Task: estimate the PBEsol at r²SCAN's lattice result for P incorporated on the Si sublattice (P_Si) in sinoite (N2OSi2) (charge -1, C1 symmetry).
Answer: d(P–O) at the defect 1.618 Å

Task: estimate the r2SCAN result for a F–P defect pair (F_O–P_Si) in zircon-type HfO4Si (charge -4, C1 symmetry).
Answer: d(P–O) at the defect 1.665 Å, ⟨d(F–Hf)⟩ over 2 Hf neighbors of the defect F 2.129 Å and net μ_spin 0 Bohr magnetons